First-principles data

NbGaRb$_{4}$F$_{12}$ in P-3m1; HSE06; theoretical minimum direct band gap: 5.281 eV